formula, symmetry, case, functional, result
Ag2MgSnS4, "I-4, #82", N(S) defect, r2SCAN with HSE06 band edges, emission width at 300 K (electron capture at charge 0) 0.27 eV
AgCuAl2Te4, I-42m, Al on Cu's site, r2SCAN+rVV10 with HSE06 band edges, emission width at 300 K (electron capture at charge +1) 0.29 eV